Crystal; System; Functional; Remark; Result
C_O with added F near the a-Al2O3/a-InGaZnO4 interface; 1.2 Å into the amorphous InGaZnO4 from interface 1; HSE06; "one site in one model; includes a wider rearrangement of the stack; an unsure charge correction; its depth differs with its charge; not checked against measurements"; "passivation reaction energy referenced to F2 molecules, with the Fermi level at mid-gap of amorphous InGaZnO4 (negative = exothermic) -2.54 eV; E_reaction (passivation by HF, −1/2 H2) at E_F = E_midgap of a-InGaZnO4, negative for exothermic 0.36 eV"
[Mn(C6H5O7)(H2O)4]⁻ + H2O = [Mn(C6H5O7)(OH)(H2O)4]²⁻ + H⁺ (aqueous); ligand, in any protonation state: citrate; PBE0-D3(BJ)/SMD//B3LYP-D4 with no outer waters and a literature proton hydration energy; "the same calculation in ωB97M-V/SMD missed its lab check; the method's mean absolute error on like measurements is 4.1 log units"; acidity constant pK_a at 25 °C 17.2